otherwise hydrogen-terminated Si(001) 2x1 surface, reaction AsCl3(g) → AsCl2* + Cl* (dissociative adsorption) at the two atoms of one dimer (bare Si and bare Si), 2.36 nm² cell by HSE06-D3(BJ)//r²SCAN+rVV10 with a ωB97M-V cluster correction (remark: not checked against measurements) -> pre-reaction adsorption energy, negative when bound -0.49 eV, E_rxn (product vs. separated reactants) -3.25 eV